DFT (PBEsol) predicts that Al2Ga5P4Sb3 (R3m) ((10-10) biaxial strain, ε = -1.2%) has an E(ε) − E(0) of 3.118 meV per atom and an average of the two in-plane principal stresses (tension taken as positive) of -1.617 GPa.
DFT (PBEsol) gives AgNaI6 (P-1) ((001)-plane biaxial strain: +1.5%, cell clamped out of plane) an E(ε) − E(0) of 1.280 meV per atom and an average of the two in-plane principal stresses (tension taken as positive) of 0.353 GPa.
PET-OMat-S+D3(BJ) (machine-learned potential) predicts that Sn4SO7 (R3) (under +3% shear between [0001] and [1-100]) has an E(ε) − E(0) of 2.708 meV per atom and a shear stress τ of 2.326 GPa.
r2SCAN meta-GGA predicts that cotunnite HfO2 ((001) biaxial strain, ε = -3%) has an E(ε) − E(0) of 28.78 meV per atom and an average of the two in-plane principal stresses (tension taken as positive) of -16.16 GPa.
EAM (force field) gives W3Pd2 (I4/mmm) (+3% biaxial strain in the (110) plane) (remark: doubtful: this method may have relaxed the cell to another structure than the given one) an E(ε) − E(0) of -3.812 meV per atom and an average of the two in-plane principal stresses (tension taken as positive) of -15.70 GPa.
SevenNet-l3i5 (machine-learned potential) gives CoOs4Hf5 (P4/mmm) ((001)-plane biaxial strain: +3%, cell clamped out of plane) an E(ε) − E(0) of 38.07 meV per atom and an average of the two in-plane principal stresses (tension taken as positive) of 11.13 GPa.
rev-vdW-DF2 predicts that LiH2I (P21/m) ((001) biaxial strain, ε = +0.75%) has an E(ε) − E(0) of 0.216 meV per atom and an average of the two in-plane principal stresses (tension taken as positive) of 0.215 GPa.
PET-OMat-S (machine-learned potential) predicts that SnTi2 (P63/mmc) ((10-10)-plane biaxial strain: +2.4%, cell clamped out of plane) has an E(ε) − E(0) of 15.62 meV per atom and an average of the two in-plane principal stresses (tension taken as positive) of 5.337 GPa.
GFN1-xTB (tight binding) predicts that ordered Sn0.5Ge0.5 (C2/m) ((010) biaxial strain, ε = -3.6%) has an E(ε) − E(0) of 60.36 meV per atom and an average of the two in-plane principal stresses (tension taken as positive) of -14.89 GPa.
PET-OMat-S (machine-learned potential) predicts that nickeline (NiAs) ((10-10) biaxial strain, ε = +3%) has an E(ε) − E(0) of 12.65 meV per atom and an average of the two in-plane principal stresses (tension taken as positive) of 4.736 GPa.
DFT (PBEsol) predicts that NbTe4 (P4/mcc) ((100)-plane biaxial strain: +1.5%, cell clamped out of plane) has an E(ε) − E(0) of 3.217 meV per atom and an average of the two in-plane principal stresses (tension taken as positive) of 1.304 GPa.
PET-MAD-S 1.6 (machine-learned potential) predicts that B1 CdS ((111) biaxial strain, ε = +1.2%) has an E(ε) − E(0) of 2.455 meV per atom and an average of the two in-plane principal stresses (tension taken as positive) of 1.599 GPa.